(20-1) SrFe2O4 surface (space group P21) by r²SCAN+U -> surface formation energy 1.17 J/m2
Ba2MoN2 (space group P-1) by r²SCAN -> atomic volume 24.5 Å³ per atom
Sn3Ge2 (space group P-3) by r²SCAN -> density ρ 5.51 g/cm³, decomposition energy ΔE_d (compound minus competing phases) 38 meV atom⁻¹, cohesive energy E_c 3.47 eV/atom, total DOS at the Fermi energy 0.14 per eV per atom
CaMgO2 (space group Cmc21) by r²SCAN -> E_form -3.02 eV/atom
LiNbO3-type MgGeO3 by r²SCAN -> ε_elec from r2SCAN 3.72
CuRu2OI6 (space group P2/c) by r²SCAN+rVV10 -> density ρ 5.92 g/cm³, decomposition energy ΔE_d (compound minus competing phases) 61 meV atom⁻¹, cohesive energy E_c 3.17 eV/atom, total DOS at the Fermi energy 0.30 per eV per atom
ScFeC (space group P42/mmc) by r²SCAN -> B_0 129 GPa
LiMgCo3Sn3 (space group C2/m) by r²SCAN -> atomic volume 17.2 Å³ per atom
MgSiO3 (space group Cmme) by r²SCAN -> calculated smallest direct gap 5.43 eV; vs experiment: MgSiO3 (enstatite, Pbca): band gap = 8.8 eV (300 K, normal-incidence specular reflectance)
La2O2Se (space group I4/mmm) by r²SCAN+rVV10 -> density ρ 6.34 g/cm³, cohesive energy E_c 6.80 eV/atom
FeRu4Si (space group P-6m2), double counting: fixed, kelvin: 600 by r²SCAN+DMFT at 600 K with a fixed double counting, paramagnetic -> DMFT gap in the paramagnetic phase 0.0 eV, DMFT quasiparticle mass enhancement m*/m_b 1.41
CaFeIn3O4 (space group R-3m) by r²SCAN -> density ρ 5.37 g/cm³, decomposition energy ΔE_d (compound minus competing phases) 162 meV atom⁻¹
CaCuO2 (space group C2/m) by HSE06 -> calculated E_gap 2.96 eV; vs experiment: CaCuO2 (P4/mmm): band gap = 1.5 eV
PrZn3WN5 (space group P21) by r²SCAN -> atomic volume 13.6 Å³ per atom
Ta19Ir18Cu3 (space group P4/mmm), (001) surface by r²SCAN -> surface formation energy 1.80 J/m2
NaSc3Ti5V6N15 (space group C2), double counting: fixed, bands: r2scan, kelvin: 600 by r²SCAN+DMFT at 600 K with a fixed double counting, paramagnetic -> DMFT gap in the paramagnetic phase 0.0 eV, largest PM-state long-lived site magnetic moment along one axis calculated with DMFT 0.98 Bohr magnetons, maximum DMFT instantaneous local moment √⟨m_z²⟩ 1.96 Bohr magnetons
Re3N4 (space group I-43d), (110) surface by r²SCAN -> vacuum work function 5.40 eV
Te2SO3 (space group P21) by r²SCAN+rVV10 -> atomic volume 19.1 Å³ per atom
YScAl2O6 (space group Pmc21) by a fit to the RPA's screening (on r²SCAN's bands) -> range-separation parameter of the model dielectric function 1.49 Å⁻¹
Fe6SnSb (space group P-6m2) by r²SCAN -> site magnetic moment (max.) 2.77 Bohr magnetons, saturation magnetisation μ_0M_s 1.64 T, unsigned degree of spin polarisation at E_F 44 %, lowest energy among non-FM spin configurations, referenced to FM 52 meV per magnetic atom
SrMn3O4 (space group P63mc) by r²SCAN+U -> calculated smallest direct gap 1.24 eV
Cu6In (space group P63/m) by r²SCAN -> net magnetization 0.00 μ_B/atom
Sr3As2 (space group Cmcm) by r²SCAN -> net magnetization 0.00 μ_B/atom
MnGa3O6 (space group P-1) by r²SCAN+U -> atomic volume 10.7 Å³ per atom